First-principles data

At the binary-encounter-Bethe (BEB) theory on Hartree-Fock orbitals with an ωB97M-V threshold level, gaseous SCl3 (name: sulfur trichloride) shows a maximum total EI cross section of 12.3 Å².

At the binary-encounter-Bethe (BEB) theory on Hartree-Fock orbitals with an ωB97M-V threshold level, gaseous AlCl2(PH3) (name: dichloro(phosphine)aluminium) (remark: not checked against measurements) shows a maximum total EI cross section of 14.1 Å² and an electron energy at the ionization cross section maximum of 62 eV.

According to binary-encounter-Bethe (BEB) theory on Hartree-Fock orbitals with an ωB97M-V threshold, gaseous Si(O)H (name: hydridooxosilicon) has a maximum total EI cross section of 4.90 Å².

At the binary-encounter-Bethe (BEB) theory on Hartree-Fock orbitals with an ωB97M-V threshold level, gaseous AlMe2 (name: dimethylaluminium) (remark: not checked against measurements) shows a maximum total EI cross section of 9.81 Å² and an electron energy at the ionization cross section maximum of 62 eV.

At the binary-encounter-Bethe (BEB) theory on Hartree-Fock orbitals with an ωB97M-V threshold level, gaseous BiS (name: bismuth monosulfide) (remark: not checked against measurements) shows a maximum total EI cross section of 8.97 Å² and an electron energy at the ionization cross section maximum of 51 eV.

According to binary-encounter-Bethe (BEB) theory on Hartree-Fock orbitals with an ωB97M-V threshold, gaseous MgCl(NHMe) (name: chloro(methylamido)magnesium) (remark: not checked against measurements) has a maximum total EI cross section of 11.3 Å² and an electron energy at the ionization cross section maximum of 68 eV.

At the binary-encounter-Bethe (BEB) theory on Hartree-Fock orbitals with an ωB97M-V threshold level, gaseous Sb(SiMe3)2 (name: bis(trimethylsilyl)antimony) (remark: not checked against measurements) shows a maximum total EI cross section of 29.3 Å² and an electron energy at the ionization cross section maximum of 64 eV.

According to binary-encounter-Bethe (BEB) theory on Hartree-Fock orbitals with an ωB97M-V threshold, gaseous Si(nPr)F3 (name: trifluoro(propyl)silane) (remark: not checked against measurements) has a maximum total EI cross section of 12.2 Å² and an electron energy at the ionization cross section maximum of 92 eV.

According to binary-encounter-Bethe (BEB) theory on Hartree-Fock orbitals with an ωB97M-V threshold, gaseous PO (name: phosphorus monoxide) (remark: not checked against measurements) has a maximum total EI cross section of 4.50 Å² and an electron energy at the ionization cross section maximum of 76 eV.

At the binary-encounter-Bethe (BEB) theory on Hartree-Fock orbitals with an ωB97M-V threshold level, gaseous AlMe2(OPh) (name: dimethyl(phenoxo)aluminium) (remark: not checked against measurements) shows a maximum total EI cross section of 22.3 Å² and an electron energy at the ionization cross section maximum of 74 eV.

According to binary-encounter-Bethe (BEB) theory on Hartree-Fock orbitals with an ωB97M-V threshold, gaseous SrI (name: strontium monoiodide) (remark: not checked against measurements) has a maximum total EI cross section of 12.0 Å² and an electron energy at the ionization cross section maximum of 38 eV.

At the binary-encounter-Bethe (BEB) theory on Hartree-Fock orbitals with an ωB97M-V threshold level, gaseous CH2CN (name: cyanomethyl radical) shows a maximum total EI cross section of 5.40 Å².